{"formula": "BaCrS3", "sg": "Pnma", "xc": "r2SCAN", "elastic stiffness C44 [GPa]": 23.8, "elastic stiffness C55 [GPa]": 13.0, "elastic stiffness C66 [GPa]": 0.9}